Simulation summary

[mBEEF] Sr2PtAuAl12 in I4/mmm, No. 139: density of states within about 0.4 eV of the Fermi energy = 0.231 states/eV per atom